Computed values

## Na2TlNp3Te6 (C2/m)
r2SCAN+rVV10 results
energy offset ΔE to the next same-spin valence band: 0.07 eV

## Gd2SnS5 (Pbam)
r2SCAN meta-GGA results
energy offset ΔE to the next same-spin valence band: 0.16 eV

## AuAmBr6 (C2/m, No. 12)
r2SCAN+rVV10 results
energy offset ΔE to the next same-spin valence band: 0.07 eV

## K2ScPuO6 (Fm-3m)
r2SCAN meta-GGA results
energy offset ΔE to the next same-spin valence band: 0.00 eV